Simulation summary

According to SevenNet-l3i5 (machine-learned potential), Ge3Si7 [Cm] has a B0 of 84 GPa.

According to GGA-PBEsol, K4CdAs2 [R-3m] has a B0 of 16 GPa.

At the GGA-PBEsol level, Al3P2As [P3m1] shows a B0 of 79 GPa.

At the r²SCAN+rVV10 level, SiGe7 [P-43m] shows a B0 of 79 GPa.